Task: estimate the CHGNet 0.3.0 (machine-learned potential) result for AlB2-type scandium diboride (ε_biax = +1.6% in the (10-10) plane) (remark: without LO-TO splitting).
Answer: ω_max(Γ) 602 1/cm

Task: estimate the GW (G0W0 from PBE) result for AlAs (aluminum arsenide).
Answer: calculated VBM–CBM gap 2.0 eV
As measured, it has a band gap of 2.17 eV (300 K, indirect).